First-principles data

The recoil ejection of H from the surface of initially clean Ru(0001) with 4.0 H atoms added per nm² (PKA: outermost H with 3 H–Ru bonds to the surface, E$_{PKA}$ = 3.101 eV, direction: outward normal, cell: 0.76 nm², temperature: 0 K, one trajectory) was studied in r2SCAN molecular dynamics, where its atomic-sphere magnetic moment of the H at t = 2.28 fs equals 0.00 Bohr magnetons, its atomic-sphere magnetic moment of the H at t = 4.98 fs equals 0.00 Bohr magnetons, its atomic-sphere magnetic moment of the H at t = 8.82 fs equals 0.26 Bohr magnetons and its atomic-sphere magnetic moment of the H at t = 13.66 fs equals 0.33 Bohr magnetons.

Within r2SCAN+rVV10, a single W adatom on Ta(110) with Al in a quarter of its top layer (remark: the added element's arrangement is assumed) is found to have a nearest Ta neighbor distance at the minimum-energy binding site of 2.46 angstrom, a height h at the preferred adsorption site, above the top atom of the clean surface of 1.38 angstrom, a Bader charge at the lowest-energy site of -1.22 e and an abs(m$_s$) of the adatom from Hirshfeld partitioning, lowest-energy adsorption site of 0.00 Bohr magnetons.

Within r2SCAN, the O–Sn complex (O$_{\mathrm{i}}$–Sn$_{\mathrm{Si}}$) in alpha-quartz SiO$_2$ in P3$_2$21 (q = 0) (remark: such values missed their lab check) is found to have a defect-induced change in the 2p binding energy of one silicon atom 3.7 Å from the center of the defect (initial-state model, relative to the perfect crystal) of -0.12 eV, a defect-induced change in the 1s binding energy of one oxygen atom 3.7 Å from the center of the defect (initial-state model, relative to the perfect crystal) of -0.04 eV, a defect-induced change in the 2p binding energy of one silicon atom 4.0 Å from the center of the defect (initial-state model, relative to the perfect crystal) of 0.03 eV, a defect-induced change in the 1s binding energy of one oxygen atom 4.1 Å from the center of the defect (initial-state model, relative to the perfect crystal) of 0.14 eV and a defect-induced change in the 1s binding energy of one oxygen atom 4.4 Å from the center of the defect (initial-state model, relative to the perfect crystal) of -0.16 eV.

Within r2SCAN, a Ga atom (bonded to 4 O; 3.58 Å from the defect) at an O vacancy (charge +2; the missing O was bonded to 2 In and 1 Zn; nearest metals In at 2.5 Å, Zn at 2.6 Å, In at 2.7 Å, Ga at 3.3 Å and Ga at 3.6 Å) in underdense amorphous InGaZnO$_4$ of density 4.75 g/cm³ (remark: such values missed their lab check; a learned potential made the glass; the structure isn't a minimum in HSE06; includes a lasting rearrangement of the glass) is found to have a ⁷¹Ga quadrupole coupling constant (C_Q) of -22.4 MHz and a quadrupole asymmetry parameter η of 0.43.

CH$_2$NH$_2$* → CHNH$_2$* + H* on Ru/Si-terminated RuSi(110) with the CsCl structure was studied in optB88-vdW//rev-vdW-DF2 (remark: the same calculation in rev-vdW-DF2 missed its lab check), where its barrier height from the adsorbed reactant to the transition state equals 0.81 eV.

Within r2SCAN, an O atom (neighbours Ga at 1.88 Å (which has 4 O), Zn at 2.03 Å (3 O), Zn at 2.06 Å (4 O), Zn at 2.34 Å (5 O); 2.49 Å from the defect) at an O vacancy holding one H (charge +1; as H on metal; the missing O was bonded to 1 Ga and 3 Zn; nearest metals Zn at 1.7 Å, Zn at 1.9 Å, Zn at 2.2 Å, Ga at 2.9 Å and Zn at 2.9 Å) in In-Ga-Zn oxide (amorphous, 1:3:6 metal atomic ratio) (remark: such values missed their lab check; a learned potential made the glass) is found to have a ¹⁷O quadrupole coupling C_Q (eQV_zz/h) of -4.37 MHz and a quadrupole asymmetry parameter η of 0.71.

The reaction N-H* + B2H6 → N-B2H5* + H2 (first ligand exchange) on β-Si$_3$N$_4$(0001) substrate with reactive-site densities of 6.0 NH$_2$/nm² and 6.0 NH/nm² (slab model with a 1.50 nm² lateral cell) was studied in r2SCAN+rVV10 (remark: this method missed its lab check on barriers; a higher saddle may lie on the way; other bonds change too; the saddle covers only a later part of the step), where its E$_a$ (relative to the path's starting point) equals 1.63 eV, its transition state energy with respect to the isolated reactants equals 0.85 eV and its E$_a$,rev (from adsorbed products) equals 1.62 eV.

the electron-induced ion-pair dissociation of gaseous Ni(CO)$_3$(N$_2$) into N$_2$⁺ and Ni(CO)$_3$⁻ was studied in PBE0-D3(BJ)//ωB97X-D3(BJ) (remark: not checked against measurements), where its 0 K thermochemical threshold energy equals 14.80 eV.